Calculated properties

crystal; system; theory; remark; result
Re-doped 2H-MoSe2 (P63/mmc) with 4.17% of Mo sites substituted (6.7×10²⁰ cm⁻³); layered bulk, neutral dopants in a periodic supercell, undoped r2SCAN+rVV10 lattice parameters, without SOC; HSE06 on r2SCAN+rVV10 geometries; "not checked against measurements; unreliable, as the coarse k-mesh may polarize the carriers falsely"; "spin splitting at the top of the valence band (E_minority − E_majority) 0.021 eV; conduction-band-edge spin splitting ΔEc (minority − majority) 0.011 eV"
HfS2 (P-3m1) with Ta on 11.1% of the Hf sites (1.7×10²¹ cm⁻³); bulk layered crystal, periodic array of neutral dopants, at the undoped r2SCAN+rVV10 lattice, no spin-orbit coupling; HSE06 on r2SCAN+rVV10 geometries; "not checked against measurements; unreliable, as the coarse k-mesh may polarize the carriers falsely; its carriers are neither clearly free nor bound"; spin splitting at the top of the valence band (E_minority − E_majority) 0.011 eV